HfSi2 (space group Cmcm), O_i–V_Si complex, Si vacancy at Wyckoff 4c, nearest Si neighbor at 2.58 Å by PBEsol + defect scattering theory (remark: not checked against measurements) => residual resistivity in the dilute limit (averaged over directions) 49.6 μΩ cm per at.%
NiSi2 (space group Fm-3m), single additional Si atom, kick-out configuration on an Ni site by LAK + defect scattering theory (remark: not checked against measurements; the real crystal may never be dilute in its defects; less reliable, as a host atom has left its site; another form may be the real one) => residual resistivity in the dilute limit 27.7 μΩ cm per at.%